DFT results

crystal & space group & functional & result & measured \\
\hline
Rb$_2$CuTaS$_4$ & Fddd, orthorhombic & r²SCAN & density 3.97 g cm⁻³; energy above the convex hull of competing phases 6 meV per atom; cohesive energy 4.42 eV/atom & - \\
Hf$_{10}$Mo$_3$Si & P6$_3$/mmc, hexagonal & r²SCAN & density 12.23 g cm⁻³; energy above the convex hull of competing phases 53 meV per atom; cohesive energy 6.25 eV/atom; electronic DOS g(E$_F$) 0.88 per eV per atom & - \\
Cs2LiLaBi2 & P-4m2 & r²SCAN & density 5.25 g cm⁻³; energy above the convex hull of competing phases 2 meV per atom; cohesive energy 2.72 eV/atom & - \\
Mn5Ga2Cl12 & Pm & r2SCAN+U+rVV10 & density 2.96 g cm⁻³ & - \\
Ce2NpO6 & P-3m1 & r²SCAN & density 8.47 g cm⁻³; energy above the convex hull of competing phases 0 meV per atom; cohesive energy 6.97 eV/atom & - \\
pyrargyrite (silver thioantimonite) & R3c, rhombohedral & GGA-PBE & density 5.41 g cm⁻³; energy above the convex hull of competing phases 2 meV per atom; cohesive energy 2.92 eV/atom & density = 5.8 g/cm³ (pyrargyrite, specific gravity) \\
MnCoIrGe & R$\bar{3}$m, rhombohedral & r²SCAN & density 12.18 g cm⁻³; energy above the convex hull of competing phases 30 meV per atom; cohesive energy 5.06 eV/atom; electronic DOS g(E$_F$) 0.36 per eV per atom & - \\
IrCu & P$\bar{6}$m2, hexagonal & r²SCAN & density 16.08 g cm⁻³; energy above the convex hull of competing phases 122 meV per atom; cohesive energy 5.39 eV/atom; electronic DOS g(E$_F$) 0.85 per eV per atom & - \\
CsVI$_3$ & P6$_3$/mmc, hexagonal & r²SCAN & density 4.68 g cm⁻³; energy above the convex hull of competing phases -34 meV per atom; cohesive energy 3.09 eV/atom & - \\
Tl$_3$TaS$_4$ & R3c, rhombohedral & r²SCAN & density 5.98 g cm⁻³; energy above the convex hull of competing phases 6 meV per atom; cohesive energy 4.06 eV/atom & - \\
K2CaSiO4 & I-4 & r²SCAN & density 2.65 g cm⁻³; energy above the convex hull of competing phases 43 meV per atom; cohesive energy 5.15 eV/atom & - \\
γ-gallium & - & r²SCAN & density 6.34 g cm⁻³; energy above the convex hull of competing phases 83 meV per atom; cohesive energy 2.76 eV/atom; electronic DOS g(E$_F$) 0.29 per eV per atom & Ga (Cmce): cohesive energy = 2.87 eV per atom (heat of atomization); Ga (face-centred orthorhombic, Cmce): density = 5.91 g/cm³ (293 K) \\
LaOs4B4 & P42/n & GGA-PBE & density 13.33 g cm⁻³; energy above the convex hull of competing phases -36 meV per atom; cohesive energy 7.37 eV/atom; electronic DOS g(E$_F$) 0.75 per eV per atom & - \\
CaPb$_2$WO$_6$ & R3, rhombohedral & r²SCAN & density 8.44 g cm⁻³; energy above the convex hull of competing phases 48 meV per atom; cohesive energy 5.45 eV/atom & - \\
YTl$_2$ & Imma, orthorhombic & r²SCAN & density 10.06 g cm⁻³; energy above the convex hull of competing phases 110 meV per atom; cohesive energy 3.03 eV/atom; electronic DOS g(E$_F$) 0.65 per eV per atom & - \\
LaInTe$_2$ & Pmmn, orthorhombic & HSE & density 6.76 g cm⁻³; energy above the convex hull of competing phases -1 meV per atom & - \\
Rb2UO2Cl4 & C2/m & GGA-PBE & density 3.59 g cm⁻³; cohesive energy 4.48 eV/atom & - \\
TiBeGe & P6$_3$/mmc, hexagonal & r²SCAN & density 5.40 g cm⁻³; cohesive energy 4.58 eV/atom; electronic DOS g(E$_F$) 0.225 per eV per atom & - \\
ScMnB$_4$ & Cmmm, orthorhombic & r²SCAN & density 4.51 g cm⁻³; cohesive energy 6.04 eV/atom; electronic DOS g(E$_F$) 0.25 per eV per atom & - \\
LiCu$_3$Se$_3$ & Pmmn, orthorhombic & r2SCAN+rVV10 & density 5.54 g cm⁻³; energy above the convex hull of competing phases 33 meV per atom; cohesive energy 3.57 eV/atom; electronic DOS g(E$_F$) 0.46 per eV per atom & - \\
PbLa2S4 & I-42d & r²SCAN & density 5.95 g cm⁻³; energy above the convex hull of competing phases 14 meV per atom; cohesive energy 5.19 eV/atom & - \\
LuAuSe$_2$ & C2/m, monoclinic & r2SCAN+rVV10 & density 8.44 g cm⁻³; cohesive energy 4.66 eV/atom & - \\
KAgV2O6 & C2 & r2SCAN+U & density 3.63 g cm⁻³; energy above the convex hull of competing phases 33 meV per atom & - \\
Ba$_2$CO$_4$ & Pnma, orthorhombic & r²SCAN & density 5.88 g cm⁻³; energy above the convex hull of competing phases 45 meV per atom; cohesive energy 5.79 eV/atom & - \\